Calculated properties

Compound  Method  Remark  0 K bond dissociation energy [eV]
the gas-phase dissociation SnH2(NH2)2 → SnH2(NH2) + NH2  CCSD(T)//ωB97X-D3(BJ)  not checked against measurements  3.18